Simulation summary

With GFN1-xTB (tight binding), we obtain for rutile TiO2 (biaxially strained by +1% in the (001) plane, cell otherwise fixed) a lowest optical-branch frequency at the BZ center (negative for an imaginary mode) of -182.4 cm-1.
With non-SCC DFTB (tight binding), we obtain for SiC (space group Amm2) (+3% biaxial strain in the (001) plane) a lowest optical-branch frequency at the BZ center (negative for an imaginary mode) of 227.6 cm-1.
Calculations on ZrNbCN (space group P4/mmm) (-1.5% uniaxial strain along [001]) with CHGNet 0.3.0 (machine-learned potential) yield a lowest optical-branch frequency at the BZ center (negative for an imaginary mode) of 97.61 cm-1.
With PBEsol+D3, we obtain for cubic CsHgCl3 (space group Pm-3m) (uniaxially strained by +1.5% along [110]) a lowest optical-branch frequency at the BZ center (negative for an imaginary mode) of 40.22 cm-1.
Calculations on Li4Cl3Br (space group Cmmm) (uniaxially strained by -1% along [100]) with revPBE yield a lowest optical-branch frequency at the BZ center (negative for an imaginary mode) of 69.95 cm-1.
With DFT (LDA), we obtain for C (space group R-3m) (ε_biax = -0.8% in the (0001) plane) a lowest optical-branch frequency at the BZ center (negative for an imaginary mode) of 30.59 cm-1.
With MACE-MPA-0 (machine-learned potential), we obtain for Pt2Al3 (space group P-3m1) (ε_biax = -2.4% in the (0001) plane) a lowest optical-branch frequency at the BZ center (negative for an imaginary mode) of 104.3 cm-1.
Calculations on ScCu2 (space group I4/mmm) with PW91 yield a lowest optical-branch frequency at the BZ center (negative for an imaginary mode) of 160.5 cm-1.
Calculations on zinc-blende HgSe (biaxially strained by +2.4% in the (001) plane, cell otherwise fixed) with Stillinger-Weber (force field) yield a lowest optical-branch frequency at the BZ center (negative for an imaginary mode) of 206.1 cm-1.
With PET-OMat-S+D3(BJ) (machine-learned potential), we obtain for CdCl2-type NiCl2 (ε_biax = -2% in the (0001) plane) a lowest optical-branch frequency at the BZ center (negative for an imaginary mode) of 174.3 cm-1.
Calculations on Li2Ag (space group P6/mmm) (lattice parameters set to Li2Pd values) with DFT (PBEsol) yield a lowest optical-branch frequency at the BZ center (negative for an imaginary mode) of -88.62 cm-1.
With revPBE+D3(BJ)-ATM, we obtain for ScPO4 (space group I-4) a lowest optical-branch frequency at the BZ center (negative for an imaginary mode) of 81.11 cm-1.
With RPBE, we obtain for Al2PSb (space group R3m) (under an applied pressure of 0.5 GPa) a lowest optical-branch frequency at the BZ center (negative for an imaginary mode) of 76.16 cm-1.
With WC, we obtain for rutile GeO2 (ε = +1.6% along [100], all other strain components zero) a lowest optical-branch frequency at the BZ center (negative for an imaginary mode) of 117.4 cm-1.
With SevenNet-l3i5 (machine-learned potential), we obtain for Pb2HfTiO6 (space group P4/mmm) a lowest optical-branch frequency at the BZ center (negative for an imaginary mode) of -260.6 cm-1.
Calculations on LaAu (space group Cmcm) (ε_biax = -1% in the (001) plane) with PET-OMat-S (machine-learned potential) yield a lowest optical-branch frequency at the BZ center (negative for an imaginary mode) of 56.45 cm-1.
Calculations on Al2NP (space group P-4m2) with DFT (r2SCAN) yield a lowest optical-branch frequency at the BZ center (negative for an imaginary mode) of 226.6 cm-1.
With SevenNet-l3i5 (machine-learned potential), we obtain for CoAuNi2Si4 (space group Pm) a lowest optical-branch frequency at the BZ center (negative for an imaginary mode) of 63.19 cm-1.
Calculations on KCdSb (space group P4/nmm) (uniaxially strained by +1.5% along [110]) with DFT (r2SCAN) (remark: doubtful) yield a lowest optical-branch frequency at the BZ center (negative for an imaginary mode) of 24.03 cm-1.
With MACE-MPA-0 (machine-learned potential), we obtain for RuCo3Si8 (space group C2/m) a lowest optical-branch frequency at the BZ center (negative for an imaginary mode) of 57.77 cm-1.
Calculations on Ca2AgSn (space group Amm2) with PET-OMAD-S (machine-learned potential) yield a lowest optical-branch frequency at the BZ center (negative for an imaginary mode) of 77.37 cm-1.
Calculations on RhCo (space group P3m1) with MACE-MPA-0 (machine-learned potential) yield a lowest optical-branch frequency at the BZ center (negative for an imaginary mode) of 90.22 cm-1.
Calculations on a sheet of In2SeS with DFT (LDA) yield a lowest optical-branch frequency at the BZ center (negative for an imaginary mode) of 39.90 cm-1.
Calculations on Ba2PbTiO6 (space group Fm-3m) with r2SCAN+rVV10 yield a lowest optical-branch frequency at the BZ center (negative for an imaginary mode) of 74.44 cm-1.